Simulation summary

In$_4$AsBi$_3$ (P$\bar{4}$3m), keeping the Ga$_4$AsBi$_3$ lattice by r²SCAN -> calculated energy gap 0.00 eV
Zn$_3$CdS$_2$Te$_2$ (Pm) by r²SCAN -> reciprocal of the direction-averaged inverse hole effective mass 0.263 m_e
TlIrZrMg (F$\bar{4}$3m) by PET-OMat-S (machine-learned potential) (remark: without LO-TO splitting) -> maximum zone-center phonon frequency (no LO-TO splitting) 266 1/cm
Hf2N2Se (Immm), on the lattice of Hf2N2S by DSH -> calculated energy gap 3.06 eV
Cd$_3$Sn$_2$Se$_2$Te$_3$ (R3m) by r2SCAN+rVV10 -> DOS near E$_F$ (about ±0.2 eV) 0.138 states/eV per atom
RuRhTa$_2$ (P4/mmm) by GGA-PBEsol -> mean atomic volume 15.5 Å3/atom
In$_2$Ag$_2$MgBa (P$\bar{3}$m1) by GGA-PBEsol -> DOS near E$_F$ (about ±0.2 eV) 0.518 states/eV per atom, orientationally averaged unscreened plasma frequency 4.644 eV, ω$_p$ (basal plane) 5.458 eV, ω$_p$ ∥ c 2.261 eV, mean ρ$_0$ × λ over crystal directions 16.06 10⁻¹⁶ Ω m², in-plane ρ$_0$ × λ (⊥ c) 12.04 10⁻¹⁶ Ω m²
Ba2OsBiO6 (R-3) by AM05 (remark: not the ground state) -> magnetic moment per atom 0.30 Bohr magnetons per atom
Sn$_4$Sr$_2$Sb$_3$As (Cm) by optB88-vdW -> formation energy from the elements -0.49 eV/atom
NaLiSrSiO4 (I-4) by HSE -> D$_{calc}$ 3.634 g cm⁻³, mean nearest-neighbor separation 1.878 Å, a-axis length 5.341 Å, c lattice constant 6.717 Å, average distance between Li and its 4 nearest neighbours 1.959 Å, average distance between Na and its 4 nearest neighbours 2.253 Å
Rb2SiH6 (Fm-3m) by OFR2 -> m$_e$* 0.45 m_e
PdNi$_3$ (I4/mmm) by EAM (force field) -> elastic constant C$_{44}$ 88.41 GPa, ν$_H$ 0.332, longitudinal sound speed in the polycrystalline material 4.927 km s⁻¹, transverse wave speed c$_T$ in a polycrystalline solid 2.474 km s⁻¹, Θ$_D$ (elastic) 360.6 K